Compound & Symmetry & Functional & Result \\
\hline
BaCuRh$_{2}$ & R-3m, No. 166 & r2SCAN & V$_{zz}$(Ba) -13.2 ×10²¹ V/m²; EFG asymmetry (Ba) 0.00; magnitude of the Ba quadrupole coupling constant 75.3 MHz; highest-frequency Ba NQR line 37.7 MHz; V$_{zz}$(Rh) -2.49 ×10²¹ V/m²; EFG asymmetry (Rh) 0.00 \\
Ba2Ni2Ge2N & C2/m & r2SCAN & V$_{zz}$(Ba) 8.04 ×10²¹ V/m²; EFG asymmetry (Ba) 0.49; magnitude of the Ba quadrupole coupling constant 45.9 MHz; highest-frequency Ba NQR line 23.9 MHz; V$_{zz}$(Ni) -2.26 ×10²¹ V/m²; EFG asymmetry (Ni) 0.46 \\
Cl$_{6}$Cs$_{2}$LiTl & Fm-3m, No. 225 & r2SCAN+rVV10 & V$_{zz}$(Cs) 0.00 ×10²¹ V/m²; V$_{zz}$(Li) 0.00 ×10²¹ V/m²; V$_{zz}$(Tl) 0.00 ×10²¹ V/m²; V$_{zz}$(Cl) 14.5 ×10²¹ V/m²; EFG asymmetry (Cl) 0.00; magnitude of the Cl quadrupole coupling constant 28.6 MHz \\
Ga$_{3}$GeRh$_{2}$Sc$_{2}$ & Cm, No. 8 & r2SCAN & V$_{zz}$(Ge) 6.25 ×10²¹ V/m²; EFG asymmetry (Ge) 0.47; magnitude of the Ge quadrupole coupling constant 29.6 MHz; highest-frequency Ge NQR line 4.85 MHz \\
Cu$_{15}$Mn$_{2}$Y$_{2}$ & R-3m, No. 166 & r2SCAN & V$_{zz}$(Y) 0.90 ×10²¹ V/m²; EFG asymmetry (Y) 0.00; V$_{zz}$(Mn) 3.79 ×10²¹ V/m²; EFG asymmetry (Mn) 0.00; magnitude of the Mn quadrupole coupling constant 30.3 MHz; highest-frequency Mn NQR line 9.08 MHz \\
Au$_{8}$Ga$_{2}$Y & C2/m, No. 12 & r2SCAN & V$_{zz}$(Y) -4.04 ×10²¹ V/m²; EFG asymmetry (Y) 0.65; V$_{zz}$(Ga) -3.18 ×10²¹ V/m²; EFG asymmetry (Ga) 0.83; magnitude of the Ga quadrupole coupling constant 13.2 MHz; highest-frequency Ga NQR line 7.30 MHz \\
Co$_{15}$Fe$_{2}$La$_{2}$ & R-3m, No. 166 & r2SCAN & V$_{zz}$(La) 7.70 ×10²¹ V/m²; EFG asymmetry (La) 0.00; magnitude of the La quadrupole coupling constant 38.4 MHz; highest-frequency La NQR line 8.22 MHz; V$_{zz}$(Fe) 1.75 ×10²¹ V/m²; EFG asymmetry (Fe) 0.00 \\
GePd$_{2}$SiY & I4mm, No. 107 & r2SCAN & V$_{zz}$(Ge) 2.57 ×10²¹ V/m²; EFG asymmetry (Ge) 0.00; magnitude of the Ge quadrupole coupling constant 12.2 MHz; highest-frequency Ge NQR line 2.03 MHz; V$_{zz}$(Si) 1.57 ×10²¹ V/m²; EFG asymmetry (Si) 0.00 \\
Br$_{3}$NRa$_{3}$ & C2/m, No. 12 & r2SCAN+rVV10 & V$_{zz}$(N) 1.44 ×10²¹ V/m²; EFG asymmetry (N) 0.17; magnitude of the N quadrupole coupling constant 0.713 MHz; highest-frequency N NQR line 0.565 MHz \\
Cs$_{2}$O$_{2}$STi & Cmcm, No. 63 & r2SCAN & V$_{zz}$(Cs) -5.71 ×10²¹ V/m²; EFG asymmetry (Cs) 0.74; magnitude of the Cs quadrupole coupling constant 0.473 MHz; highest-frequency Cs NQR line 0.096 MHz; V$_{zz}$(Ti) 7.83 ×10²¹ V/m²; EFG asymmetry (Ti) 0.37 \\
Rh4PdPt5 & P4/mmm & r2SCAN & V$_{zz}$(Pd) 0.45 ×10²¹ V/m²; EFG asymmetry (Pd) 0.00; magnitude of the Pd quadrupole coupling constant 7.19 MHz; highest-frequency Pd NQR line 2.16 MHz \\
Ba2Au3AlSn4 & P-4m2 & r2SCAN & V$_{zz}$(Ba) 4.68 ×10²¹ V/m²; EFG asymmetry (Ba) 0.53; magnitude of the Ba quadrupole coupling constant 26.7 MHz; highest-frequency Ba NQR line 14.0 MHz; V$_{zz}$(Al) -1.88 ×10²¹ V/m²; EFG asymmetry (Al) 0.00 \\
NiPdF6 & Fm-3m & r2SCAN+U & V$_{zz}$(Ni) 0.01 ×10²¹ V/m²; EFG asymmetry (Ni) 0.00; magnitude of the Ni quadrupole coupling constant 0.041 MHz; highest-frequency Ni NQR line 0.020 MHz; V$_{zz}$(F) 26.5 ×10²¹ V/m²; EFG asymmetry (F) 0.00 \\
C7H7Br & P21 & r2SCAN+rVV10 & V$_{zz}$(Br) 69.8 ×10²¹ V/m²; EFG asymmetry (Br) 0.02; magnitude of the Br quadrupole coupling constant 521 MHz; highest-frequency Br NQR line 260 MHz \\
Au$_{3}$ClCs$_{6}$F$_{2}$ & C2/m, No. 12 & r2SCAN+rVV10 & V$_{zz}$(Cl) -1.02 ×10²¹ V/m²; EFG asymmetry (Cl) 0.04; magnitude of the Cl quadrupole coupling constant 2.01 MHz; highest-frequency Cl NQR line 1.01 MHz; V$_{zz}$(F) 0.71 ×10²¹ V/m²; EFG asymmetry (F) 0.38 \\
Nb3P6TeO24 & R3 & r2SCAN & V$_{zz}$(Te) -8.74 ×10²¹ V/m²; EFG asymmetry (Te) 0.00 \\